Computed values

Within GGA-PBEsol, a neutral Cu-site vacancy (V_Cu) in CaCu2Zn9 in P6/mmm (36-atom cell) is found to have a N(E) within ~0.4 eV of EF of 0.275 states/eV per atom.

Neutral interstitial H (H_i) in PtSeTe in C2/m (36-atom cell) was studied in HISS, where its N(E) within ~0.4 eV of EF equals 0.202 states/eV per atom.

Fe8Ga in I4/mmm was studied in HISS, where its N(E) within ~0.4 eV of EF equals 0.318 states/eV per atom, its spin polarisation near the Fermi level equals -36.91 % and its largest atomic spin magnetic moment equals 3.023 Bohr magnetons.

A neutral La-site vacancy (V_La) (6-fold site) in B2La5N4O2 in P-1 (26-atom cell) was studied in OFR2, where its N(E) within ~0.4 eV of EF equals 0.163 states/eV per atom.

Within MS1, Cu3FeHf4 in Pmmm is found to have a N(E) within ~0.4 eV of EF of 0.800 states/eV per atom.

A neutral Al-on-Fe antisite (next to 2 Al and 12 Fe) in Fe8Al in I4/mmm (27-atom cell) was studied in r²SCAN, where its N(E) within ~0.4 eV of EF equals 0.631 states/eV per atom, its spin polarisation near the Fermi level equals -42.94 % and its largest atomic spin magnetic moment equals 2.790 Bohr magnetons.

Within rev-vdW-DF2, Al6IrNi3Pt2 in P4mm is found to have a N(E) within ~0.4 eV of EF of 0.388 states/eV per atom.

A neutral Ir vacancy in La8Ir3Te4Se in R-3m (32-atom cell) was studied in OFR2, where its N(E) within ~0.4 eV of EF equals 0.788 states/eV per atom.

Within HSE, a neutral Sn-site vacancy (V_Sn) (site 2 of 3) in Ca2Ir3RhSn4 in P-4m2 (30-atom cell) is found to have a N(E) within ~0.4 eV of EF of 0.371 states/eV per atom.

Within HISS, a substitutional C impurity at the N site (C_N) (next to 5 Ta) in MoN6Ta5 in P31m (1 in 18) is found to have a N(E) within ~0.4 eV of EF of 0.138 states/eV per atom.

AsC6SbTi8 in P2/m was studied in GGA-PBEsol, where its N(E) within ~0.4 eV of EF equals 0.537 states/eV per atom and its mixing energy relative to Ti4C3As and Ti4C3Sb in the R-3m structure equals 7.980 meV atom⁻¹.

C3Hf8N4 in C2/m was studied in rMS-RPBEl, where its N(E) within ~0.4 eV of EF equals 0.236 states/eV per atom.

Within AM05, Ca2In8Pd in P4/mmm is found to have a N(E) within ~0.4 eV of EF of 0.431 states/eV per atom.

A substitutional Te impurity at the S site (Te_S) (next to 3 Hf and 3 Sc) in C2HfS2Sc3 in P3m1 (1 in 8) was studied in r2SCAN+SOC, where its N(E) within ~0.4 eV of EF equals 0.271 states/eV per atom.

Within r²SCAN, a neutral Mg vacancy (next to 3 Ag, 1 Mg and 12 Zn) in Mg3AgZn8 in P3m1 (36-atom cell) is found to have a N(E) within ~0.4 eV of EF of 0.240 states/eV per atom.

A neutral Hf vacancy in VHfNbC3 in P3m1 (24-atom cell) was studied in r2SCAN+SOC, where its N(E) within ~0.4 eV of EF equals 0.339 states/eV per atom.

Within GGA-PBEsol, Pt5ZnAs in P4/mmm is found to have a N(E) within ~0.4 eV of EF of 0.465 states/eV per atom.

Within rev-vdW-DF2, a substitutional B impurity at the C site (B_C) (next to 3 Hf, 2 Nb and 1 Ta) in C6Hf3NbTa2 in P-1 (1 in 12) is found to have a N(E) within ~0.4 eV of EF of 0.273 states/eV per atom.

Within GGA-PBEsol, Li substituting for Zr in rock-salt ZrN in Fm-3m (12.5% Li) is found to have a N(E) within ~0.4 eV of EF of 0.259 states/eV per atom.

A substitutional Pb impurity at the Sn site (Pb_Sn) (site 2 of 2) in ordered Sn0.6Ge0.4Se2 in P-3m1 (1 in 9) was studied in rVV10, where its N(E) within ~0.4 eV of EF equals 0.412 states/eV per atom.

AuBa2N2 in P-1 was studied in HSE, where its N(E) within ~0.4 eV of EF equals 0.365 states/eV per atom.

A substitutional Zn impurity at the Si site (Zn_Si) in B20 SiTc (1 in 16) was studied in GGA-PBEsol, where its N(E) within ~0.4 eV of EF equals 0.692 states/eV per atom.

A substitutional Ag impurity at the Pt site (Ag_Pt) in PtSr3 in P312 (1 in 6) was studied in r2SCAN+SOC, where its N(E) within ~0.4 eV of EF equals 0.666 states/eV per atom.

Within r²SCAN, a neutral Sb-on-Ga antisite (Sb_Ga) (site 2 of 6) in AlAsGa6Sb6 in R3m (42-atom cell) is found to have a N(E) within ~0.4 eV of EF of 0.094 states/eV per atom.